Simulation summary

Formula	System	Theory	Remark	⁶⁷Zn quadrupolar coupling constant C_Q [MHz]
low-density non-crystalline InGaZnO4 (mass density 5.24 g/cm³)	Zn atom (bonded to 4 O at 1.92 to 2.01 Å), no defects, quench #8	r2SCAN with semicore states	such values missed their lab check; a learned potential made the glass	18.9